Simulation summary

compound & space group & functional & result \\
\hline
LaYTl$_2$Te$_2$S$_2$ & P2/m, monoclinic & r²SCAN & effective mass of electrons 0.94 m0 \\
InGa$_3$As$_2$Sb$_2$ & R3m, rhombohedral & HSE & volume 27 Å³/atom \\